According to HSE06, a Si–O defect pair (Si$_{Hf}$–O$_{i}$) in baddeleyite-type hafnium oxide (charge +1, spin 1/2, about C1 symmetry, nucleus: O with 1 O at 1.32 Å, 1 Si at 1.83 Å and 1 Hf at 2.68 Å, part of the defect and with the most spin) has a smallest-magnitude principal value of the ¹⁷O hyperfine tensor of 46.5 MHz, a ¹⁷O A-tensor eigenvalue of intermediate magnitude of 49.6 MHz, an oxygen-17 hyperfine interaction tensor eigenvalue farthest from zero of -241 MHz and a core spin-polarisation contribution to A$_{iso}$(¹⁷O) of 80.8 MHz.
According to LAK + Boltzmann transport with a constant mean free path, hexagonal CuLuSn in P6$_{3}$mc, No. 186 (crystal structure from r2SCAN) (remark: not checked against measurements) has a [ρ(B) − ρ(0)]/ρ(0) (orbital, B ⊥ J, mean of three axes, Bλ = 100 T nm) of 0.93 %, a [ρ(B) − ρ(0)]/ρ(0) (orbital, B ⊥ J, mean of three axes, Bλ = 1000 T nm) of 64 %, a longitudinal orbital MR ratio [ρ(B) − ρ(0)]/ρ(0) at Bℓ = 100 T nm, three-axis mean of 0.14 % and a longitudinal orbital MR ratio [ρ(B) − ρ(0)]/ρ(0) at Bℓ = 1000 T nm, three-axis mean of 5.0 %.
At the r2SCAN level, an In atom (with a share of the trapped electrons; neighbours O at 2.10, 2.17, 2.20 and 2.47 Å; nearest metal In at 2.86 Å; 2.66 Å from the defect) at interstitial H (charge -1; as a hydroxyl; nearest metals Ga at 2.4 Å, Ga at 2.5 Å, In at 2.7 Å, Ga at 2.8 Å and In at 3.0 Å) in amorphous In-Ga oxide (In:Ga = 3:1) (remark: a learned potential made the glass; it may ionize in a larger cell; metals trap two of the electrons, and in HSE06 such forms are almost never as stable as charge +1; includes a lasting rearrangement of the glass) shows a change in atomic-sphere s occupancy Δn$_{s}$ (same atom, with the defect minus without) of 0.16.
At the PBEsol level, amorphous Ru2Si (melt-quenched) (remark: a learned potential made the glass) shows a typical nearest-neighbor distance r$_{NN}$ among Si atoms of 2.74 Å, a Si-to-closest-Ru separation (typ.) of 2.35 Å and a typical nearest-neighbor distance r$_{NN}$ among Ru atoms of 2.61 Å.